Simulation summary

## HfO2 (polar orthorhombic Pca2₁) doped with Ca on 3.12% of the cation sublattice and charge-balanced by vacancies on 1.56% of O sites, (111) thin film, in-plane biaxial strain 0%, one Hf31CaO63 quasirandom supercell, homogeneous ferroelectric switching along the polar/spacer layer-exchange path
PBEsol results
remark: not checked against measurements
ΔE(reversed − initial), same dopant site occupancy: 18.4 meV per formula unit
P_sp (half the switching charge along c): 50.6 μC/cm2

## polar orthorhombic (space group No. 29) HfO2 co-substituted with Y (6.25% of cation sites) and Sc (6.25% of cation sites) plus compensating O-site vacancies (3.12% of O sites), fully relaxed, one Hf28Y2Sc2O62 SQS, uniform switching through the tetragonal P4_2/nmc structure
r2SCAN+rVV10 results
cell volume per cation at the saddle point: 33.29 Å3
computed E_g (at the transition state): 4.56 eV

## dissociation of adsorbed CH3N(C)CH2CNCH into adsorbed CH3N(C)CH2CNC and H on Ni(111)
harmonic transition-state theory on RPBE//rev-vdW-DF2 results
log10 of the forward rate constant in s⁻¹ at 200 °C: 8.0
log10 of the forward rate constant in s⁻¹ at 300 °C: 8.9
log10 of the forward rate constant in s⁻¹ at 400 °C: 9.5
log10 of the reverse reaction rate per site in s⁻¹ at unit coverages and 300 °C: 7.1

## amorphous Si3N4 with 4.3 NH2 and 4.3 NH per nm², C atom (in CH3O3S; bonded to 3 H and S) of reacted MeSO3H (split into CH3O3S (on Si) and H (on N)), coverage 0.86 per nm²
r2SCAN ΔSCF on r2SCAN+rVV10 geometries results
remark: its lab check passed, but had no case like this; one small patch, and a learned potential made the glass; the surface is metastable, as it has a lower form; other products may be lower
C 1s XPS binding energy referred to the vacuum level of the surface before adsorption and calibrated to a single measured peak: 290.71 eV

## gaseous Mo(NtBu)2Me⁻, singlet, anion of: bis(tert-butylimido)(methyl)molybdenum
ωB97X-D3(BJ) results
remark: a ground state's spin is unsure
distance between the central Mo atom and a coordinating N atom: 1.752 Å
distance between the central Mo atom and a coordinating C atom: 2.165 Å
smallest C–Mo–N valence angle: 118 degrees
maximum C-Mo-N angle: 119 degrees
θ(N–Mo–N): 117 degrees

## aqueous cleavage of the Si-O bond of Si(OH)2-O in the ring Si(OH)2O(Si(OH)2O)3 (a cluster model of SiO2) by acid hydrolysis with H3O⁺, associative attack at 1 molar etchant, with 3 more water molecules included explicitly
PBE0-D3(BJ)/SMD//B3LYP-D4 results
remark: this method missed its lab check; probably too high, as the hydronium must stay beside the bond
activation free energy at 25 °C (largest rise from the reactants or any earlier minimum): 84.1 kJ mol⁻¹
log10 of the pseudo-first-order Eyring rate constant per bond in s⁻¹ at 25 °C and 1 mol/L etchant: -1.9

## SiH2 adsorbed on Si-terminated C49-TiSi2(021) (axes a < c < b)
rev-vdW-DF2 results
q_Bader(ads): -0.23 e
adsorption-induced work function change at a coverage of one adsorbate per 1.36 nm²: -0.20 eV
highest adsorbate normal-mode frequency (harmonic approximation): 2127 cm⁻¹

## amorphous indium-zinc oxide (1:3 In:Zn), O atom (of a hydroxyl; neighbours Zn at 2.03 Å (which has 4 O), Zn at 2.04 Å (4 O), Zn at 2.09 Å (4 O); H at 1.003 Å; 1.0 Å from the defect) at interstitial H (charge +1; as a hydroxyl; nearest metals Zn at 2.3 Å, Zn at 2.4 Å, Zn at 2.4 Å, Zn at 2.6 Å and Zn at 2.6 Å)
LAK on r2SCAN geometries results
remark: such values missed their lab check; a learned potential made the glass
C_Q (e²qQ/h) of ¹⁷O: -4.22 MHz
η (EFG): 0.38

## carbon solute at the Σ9 (221)[1-10] coincidence-site-lattice symmetric tilt boundary in bcc molybdenum, solute on the Mo site 2.1 Å away from the interface plane, boundary area of 0.89 nm² per solute atom
r²SCAN results
remark: this method missed its lab check
segregation energy relative to an interstitial site in bulk Mo (negative = favorable segregation): -1.13 eV

## amorphous gallium-zinc oxide (2:1 Ga:Zn), O atom (bonded to 2 Ga and 1 Zn; 3.74 Å from the defect) at interstitial H (charge -1; as a hydroxyl; nearest metals Ga at 2.5 Å, Ga at 2.5 Å, Zn at 2.6 Å, Zn at 2.7 Å and Ga at 3.1 Å)
HSE06 on r2SCAN geometries results
remark: such values missed their lab check; a learned potential made the glass; metals trap two of the electrons, and in HSE06 such forms are almost never as stable as charge +1; includes a lasting rearrangement of the glass
C_Q (e²qQ/h) of ¹⁷O: 6.20 MHz

## cluster of 6 Sb atoms on the bare monoclinic HfO2(-111) surface, minimum-energy piled-up or vertical arrangement
r2SCAN+rVV10 results
shortest Sb-Sb distance in the cluster: 2.81 Å
shortest bond length to surface O: 2.02 Å
cluster charge by Bader (QTAIM) partitioning: 0.19 e
net Hirshfeld spin moment of the cluster: 0.0 Bohr magnetons
E_adh (vs. isolated cluster at its as-adsorbed geometry, positive if bound): 3.05 eV

## OH-terminated amorphous SiO2 (4.1 OH nm⁻²), reaction [CH3O3S]* + Hf(NMe2)4 → NMe2* + [CH3O3S]Hf(NMe2)3 (Hf(NMe2)4 = tetrakis(dimethylamido)hafnium) at a full inhibitor layer of methanesulfonic acid (bound by MeSO3H + OH* → CH3SO3* + H2O; 3.4 per nm²), 10 Pa gas pressure, 1.45 nm² cell
transition-state theory on optB88-vdW//r2SCAN+rVV10 results
remark: not checked against measurements; an unconfirmed saddle; one patch of a glass that a learned potential made; the slab has a lower form; with estimated vibrations
k_B T² d ln k/dT for the reaction from the adsorbed state at 250 °C: 0.81 eV
log10 of the first-order rate constant for reaction of the adsorbed species, in s⁻¹, at 250 °C: 5.3
log10 of the back-reaction rate constant in s⁻¹ at 250 °C: -1.3
log10 of the reactive sticking coefficient at 250 °C: -7.2

## the gas-phase dissociative ionization e⁻ + SnH2F → SnHF + H⁺ + 2 e⁻
ωB97M-V//ωB97X-D3(BJ) results
remark: not checked against measurements
minimum energy thermochemically required for the reaction at 0 K: 14.98 eV

## silver (space group Fm-3m, No. 225), isolated 0.41 nm thick (100) slab, thickness of 2 atomic planes
r²SCAN results
relaxed interlayer spacing d_1,2 (layers numbered from the top): 1.982 Å

## gaseous InH, name: indium monohydride
ωB97M-V//ωB97X-D3(BJ) results
In-centred 5p character of the orbital holding the additional electron in the structurally relaxed anion: 100 %
√⟨r²⟩ of the excess-electron orbital at the anion's equilibrium structure: 2.9 Å

## a free-standing (010) film of 3 cation layers cut from polar orthorhombic (Pca21) Hf0.5Zr0.5O2, polar axis c, Hf and Zr in alternate planes, bare
PBEsol on r2SCAN+rVV10 geometries results
remark: not checked against measurements
parent-crystal ΔE vs. bulk monoclinic (P21/c): 55.2 meV per cation

## V_OH defect (one H inside an O vacancy) in a-In-Ga-Zn-O with In:Ga:Zn = 2:3:1, averaged over 6 sites with In1Ga2 surroundings
HSE06 results
remark: a learned potential made the glass; not checked against measurements; the RPA puts such levels lower in energy; some of its traps are shallow in r2SCAN, and may ionise in a larger cell
charge-state transition level (1+/1-) under the CBM: -0.59 eV
energy of the conduction band minimum relative to the (+1/-1) transition level, after any downhill hop at each charge: -0.59 eV

## amorphous 1:1:4 indium-gallium-zinc oxide, Zn atom (neighbours O at 2.02, 2.02, 2.02 and 2.02 Å; nearest metal Zn at 2.83 Å; 4.18 Å from the defect) at interstitial H (charge 0; as H on metal; nearest metals Zn at 1.8 Å, Zn at 1.9 Å, Zn at 2.9 Å, Zn at 2.9 Å and Ga at 3.2 Å)
LAK on r2SCAN geometries results
remark: a learned potential made the glass; the isotropic part lacks core polarization; this form is never the stable one in HSE06
⁶⁷Zn isotropic hyperfine parameter A_iso: -5.0 MHz
principal value of A(⁶⁷Zn) with the smallest magnitude: -4.6 MHz
⁶⁷Zn HFC tensor principal value of intermediate magnitude: -4.8 MHz
zinc-67 principal hyperfine parameter A of largest magnitude: -5.7 MHz

## Ti_Rh at the Σ5 (310)[001] STGB of CsCl-type RhAl, one impurity atom per 0.84 nm²
PBEsol results
remark: not checked against measurements
energy change on moving the solute from a substitutional site in bulk RhAl to the most stable segregation site: -1.48 eV

## fluorinated (010)-oriented beta-phase Ga2O3, fluorine areal density 11.6×10¹⁴ cm⁻², ligand transfer F* + AlCl(CH3)2 → Cl* + AlF(CH3)2, which hands Cl to a top Ga atom (originally bonded to 3 F and 2 O; already with 1 Cl in place of as many F), lateral cell area of 1.37 nm²
RPBE//r2SCAN+rVV10 results
remark: not checked against measurements; other bonds change too; the surface is metastable, as it has a lower form
reaction energy from the separated reactants to the adsorbed products, before desorption: -0.67 eV

## H2(ads) + I(ads) → HI(ads) + H(ads) on Al-terminated Al3Ti(110)
harmonic transition-state theory on optB88-vdW//rev-vdW-DF2 results
remark: the same calculation in rev-vdW-DF2 missed its lab check on barriers
log10 of the forward rate constant in site⁻¹ s⁻¹ at 200 °C and unit coverages: -5.3
log10 of the forward rate constant in site⁻¹ s⁻¹ at 300 °C and unit coverages: -2.6
log10 of the forward rate constant in site⁻¹ s⁻¹ at 400 °C and unit coverages: -0.8
log10 of the reverse reaction rate per site in s⁻¹ at unit coverages and 300 °C: 10.8

## Ru(tmm)(CO)3 adsorbed on Ru(0001) precovered with 5.0 O per nm², 1.59 nm² cell, tmm: trimethylenemethane
rev-vdW-DF2 results
remark: this method missed its lab check on clean surfaces; an adsorbed state may be short-lived
change in adsorption energy relative to the clean surface (positive = weaker binding): 0.82 eV

## dititanium nitride (space group P42/mnm, No. 136), Ta(i) migration
RPBE on r2SCAN geometries results
remark: not checked against measurements
E_m along [110]: 1.48 eV
migration energy for three-dimensional diffusion: 1.54 eV
formation energy of the highest transition state for Ta migration, referenced to bulk Ta: 7.05 eV
energy of the true interstitial relative to the lowest-energy configuration, in which it occupies a host site: 0.83 eV
migration barrier for purely interstitial diffusion, without occupying a host lattice site: 0.71 eV

## SrTiO3 in the perovskite structure with 1 Zn and 2 La substituting for Ti and Sr, respectively, per 8 f.u., most stable configuration found, fully relaxed, P1 symmetry, pseudocubic a ≤ b ≤ c
LDA results
remark: the same calculation in r2SCAN+rVV10 missed its lab check; the cell is polar, so this may be a frozen ferroelectric's response; omits the quantum motion that keeps real SrTiO3 non-polar
soft-mode frequency along the a axis: 114 cm⁻¹
soft-mode frequency along the b axis: 86 cm⁻¹
soft-mode frequency (E ∥ c): 44 cm⁻¹
fractional soft-mode contribution to ε_ion along a: 0.21
fraction of the b-axis ionic permittivity due to the soft mode: 0.14
fraction of the c-axis ionic permittivity due to the soft mode: 0.12

## aqueous equilibrium [WO3(OH)]⁻ + HF + H2O ⇌ [WO2F(OH)2(H2O)]⁻
ωB97M-V/SMD//B3LYP-D4 with 12 explicit outer waters results
remark: not checked against measurements, and ωB97M-V/SMD's mean absolute error on binding constants is 1.8 log units
log K at 25 °C: 6.8
Δ_rG° at 25 °C: -38.5 kJ mol⁻¹

## the aqueous half-reaction [RuF6]²⁻ + e⁻ ⇌ [RuF6]³⁻
ωB97M-V/SMD//B3LYP-D4 with no outer waters and a literature proton hydration energy results
remark: this method missed its lab check; the method's mean absolute error on like measurements is 0.49 V
standard reduction potential E° versus the standard hydrogen electrode: -0.12 V

## rutile TiO2 supercell (16 formula units) containing 1 interstitial H plus 1 Sc substituting for Ti, lowest-energy configuration found, zero stress, space group P1
r2SCAN+rVV10 results
remark: not checked against measurements; the rutile cell can't hold a distortion that may lower it
average Ti bond length: 1.951 Å
shortest Ti bond length: 1.844 Å
ECoN(Ti): 5.8
largest deviation of Ti from its ideal lattice site: 0.21 Å
average Sc bond length: 2.076 Å
shortest Sc bond length: 2.065 Å

## bilayer α-In2Se3 with AbBcA BaCcB stacking (tetrahedral sides facing away from each other), 1 GPa pressure applied perpendicular to the layers, first letter is the lowest site, anion sites in capitals
optB86b-vdW results
remark: not checked against measurements; a layer's own planes slip at some shifts, so it may keep its form only by symmetry
computed E_g: 0.45 eV

## wurtzite AlN with 50% Sc on the cation sublattice, the Sc atoms occupying only every other basal plane, unstrained Al24Sc24N48 supercell
LDA results
v_L along c at constant D: 7.88 km/s

## Al adatom on free-standing 1H-MoS2 monolayer with a MoS_3 vacancy cut from the upper face, one Mo removed with three of its S neighbours
r2SCAN+rVV10 results
remark: not checked against measurements; the top is a crossing of two electronic states; leaving the opening costs more
energy barrier for penetration through the sheet from above, measured from the landing site: 0.47 eV
bottom-to-top penetration barrier (E_b) from the as-landed adsorbed state: 0.00 eV

## BAs (space group F-43m), 90° Shockley partial, Burgers vector 1/6⟨112⟩, line along ⟨110⟩, glide plane (111), core structure: glide set, with the double-period reconstruction, dipole array with cores 17 Å apart
r²SCAN results
remark: not checked against measurements
minimum B-As bond length at the B core: 2.00 Å
maximum B–As bond length at the B core: 2.22 Å
d(B-B) at the B core: 1.79 Å

## gaseous germanium tetrafluoride (GeF4), Ge atom (bonded to 4 F), free gas-phase molecule
r2SCAN on r2SCAN+rVV10 geometries results
ground-state Bader charge of Ge: 2.69 e
net Bader charge of the core-ionized germanium atom, core-hole charge included: 3.09 e